According to PET-MAD, by classical dynamics, Au1 F6 Li1 [P2_1/c] (element: Li, temperature: 600, vacancies: 2) (remark: an upper limit) has a base-10 logarithm of the lithium tracer diffusivity D* (or its upper bound) at 600 K and 2% vacancies on the Li sublattice, by MD using a universal MLIP of -6.70 cm²/s and a log₁₀ Li-ion conductivity (or upper bound) at 600 K with 2% Li vacancies from MD with a universal interatomic potential of -2.26 S/cm.
According to PET-OMat, by classical dynamics, Li2 O4 U1 [Pbam] (element: Li, temperature: 600, vacancies: 2) has a base-10 logarithm of the lithium tracer diffusivity D* (or its upper bound) at 600 K and 2% vacancies on the Li sublattice, by MD using a universal MLIP of -5.85 cm²/s, a log₁₀ Li-ion conductivity (or upper bound) at 600 K with 2% Li vacancies from MD with a universal interatomic potential of -0.61 S/cm and a Li diffusion activation energy Ea (2% of Li sites vacant, MD with a universal MLIP) of 0.10 eV.